Simulation summary

Within r2SCAN ΔSCF on r2SCAN+rVV10 geometries, a surface O atom (bonded to 3 Al, and to Al of the adsorbate; 0.1 Å below the adsorbate-free surface's top heavy atom) beside intact adsorbed AlEt3 on bare α-Al2O3 (0001) substrate (adsorption density 0.73 nm⁻²) (remark: its lab check passed, but had no case like this; at best metastable, as a reacted form is lower) is found to have an O 1s core ionization energy (relative to the vacuum level of the surface with no adsorbate, calibrated using one experimental peak) of 536.23 eV, an O 1s binding energy shift relative to the substrate peak of 0.89 eV, an initial-state component of the O 1s binding energy shift with respect to the substrate line of 0.71 eV and a core-hole screening contribution to the O 1s BE shift relative to the substrate signal of 0.18 eV.
Within RPBE ΔSCF on r2SCAN+rVV10 geometries, an O atom (in CHO; bonded to C, and to Ir of the surface) of reacted HCHO (split into CHO (on Ir) and H (on Ir)) on clean Ir(111) (adsorption density 0.98 nm⁻²) (remark: other products may be lower) is found to have an O 1s core-electron binding energy (CEBE) from EF on a scale anchored to one measured line of 531.02 eV.